With r2SCAN+U, we obtain for phenacite-type lithium orthomolybdate a rigidity modulus of 18 GPa and a Young's modulus E of 49 GPa.
Calculations on Mn3Nb6O11 [P-3m1] with DFT-r2SCAN yield a rigidity modulus of 76 GPa and a Young's modulus E of 201 GPa.